Simulation summary

## Mo3B2 (P4/mbm), (201) surface
r2SCAN meta-GGA results
work function: 4.7 eV

## BaLa<sub>3</sub>Ga<sub>4</sub> (Pmmn), (001)-oriented surface
r2SCAN+rVV10 results
work function: 2.3 eV

## Pt<sub>2</sub>Ge<sub>5</sub> (C2/c), (30-1)-oriented surface
r2SCAN meta-GGA results
work function: 4.5 eV

## TiV<sub>2</sub>Tc<sub>2</sub> (P4/mmm), (112)-oriented surface
r2SCAN meta-GGA results
work function: 4.2 eV